Computed values

GaN with 16.7% cation-site In doping in the layered-hexagonal (h-BN-type) phase, layers held planar, clamped to the wurtzite phase's (0001) plane at -3% biaxial strain, one quasi-random Ga40In8N48 cell; HSE06 on r2SCAN+rVV10 geometries (remark: not checked against measurements); valence band maximum relative to that of the wurtzite film, aligned at the anions: -0.21 eV; conduction band minimum relative to that of the wurtzite film, aligned at the anions: -0.61 eV
layered hexagonal (held flat) GaN with Zn on 8.33% of the cation sites and Hf on 8.33% of the cation sites, clamped to the wurtzite phase's (0001) plane at 0% biaxial strain, one quasi-random Ga40Zn4Hf4N48 cell; HSE06 on r2SCAN+rVV10 geometries (remark: not checked against measurements); valence band maximum relative to that of the wurtzite film, aligned at the anions: 0.32 eV; conduction band minimum relative to that of the wurtzite film, aligned at the anions: 0.15 eV